DFT results

We ran RPBE//r²SCAN+rVV10 on the reaction O-SiMe2(NMe2)* + MeOH → O-SiMe2(OMe)* + HNMe2 (co-reactant's ligand exchange; following O-H* + SiMe2(NMe2)2 → O-SiMe2(NMe2)* + HNMe2; the grafted Si is bonded to one O of the surface) on α-cristobalite SiO2(101) with 4.9 single silanols per nm² (1.63 nm² cell) (remark: not checked against measurements; includes a rearrangement after desorption; the by-product is still bonded) and found that its desorption energy of the gaseous product is -1.59 eV.